Simulation summary

Within GGA-PBEsol, TiSi2C3 in P3m1 (-2.25% biaxial strain in the (0001) plane) is found to have a harmonic mean of the directional hole effective masses of 0.833 m0.
Mg$_3$S$_2$Te in P3m1, trigonal was studied in HSE, where its computed energy gap equals 2.1 eV.
Within GGA-PBEsol, VBiPb$_2$O$_6$ in P4/mmm, tetragonal (at 12 GPa) (remark: not the ground state) is found to have a change in cell volume of -8.155 %.
Within PW91, ordered Cd$_{0.5}$Zn$_{0.5}$S in P$\bar{4}$m2, tetragonal (remark: without LO-TO splitting) is found to have a highest Γ-point phonon frequency of 292 cm^-1.
Ga4PAs2Sb in Pmm2 was studied in PET-OMat-S (machine-learned potential), where its V/N equals 24 Å³/atom.
Within GGA-PBEsol, Cu$_2$Li$_4$GeSb in P$\bar{4}$m2, tetragonal (+3.6% biaxial strain in the (100) plane) is found to have a computed energy gap of 0.0 eV.
PdMn$_2$ in P$\bar{3}$m1, trigonal was studied in GGA-PBE (remark: doubtful), where its crystallographic density D$_x$ equals 9.680 g cm⁻³, its average nearest-neighbor distance equals 2.449 Å, its a equals 2.603 Å, its c lattice constant equals 6.323 Å and its mean bond length between the Mn site and its 12 nearest neighbours equals 2.570 Å.
Within PBE+D3(BJ), RbGeBr$_2$I in P4/mmm, tetragonal is found to have a V/N of 35 Å³/atom.
When unstrained Si3N4 (γ, spinel, Fd-3m) is measured, the band gap is 5.05 eV. Within GFN1-xTB (tight binding), willemite-II Si$_3$N$_4$ (+1.2% biaxial strain in the (111) plane) is found to have a computed lowest direct bandgap of 4.749 eV.
Within GGA-PBEsol, Pb2GeSiO8 in Cmm2 is found to have a V/N of 11 Å³/atom.
Within EAM (force field), MoSi2-type AlAu$_2$ in I4/mmm, tetragonal (-3% uniaxial strain along [001]) is found to have a lowest zone-centre optic mode frequency (negative when imaginary) of 94.36 cm^-1.
cubic K2SnCl6 in Fm-3m was studied in r²SCAN (remark: doubtful), where its harmonic mean of the directional hole effective masses equals 1.452 m0.
Within r²SCAN, a sheet of CdBr$_2$ (-0.75% biaxial strain in its plane) (remark: without LO-TO splitting) is found to have a highest Γ-point phonon frequency of 183 cm^-1.
Within GGA-PBE, a sheet of CrCl3 is found to have an electron affinity χ of 4.8 eV.
Ga$_2$PbO$_4$ in Ama2, orthorhombic was studied in HSE06@PBE, where its computed lowest direct bandgap equals 4.774 eV.
Within GGA-PBE, CsCl-type MgAu is found to have a density of electronic states g(E) within roughly 0.2 eV on either side of the Fermi level of 0.289 states/eV per atom, a mean magnitude of the group velocity on the Fermi surface of 13.37 10⁵ m/s, a Voigt–Reuss–Hill shear modulus of 29.89 GPa, a Hill-averaged Young's modulus of 80.01 GPa, a c$_{11}$ of 101.0 GPa and a c$_{12}$ of 73.40 GPa.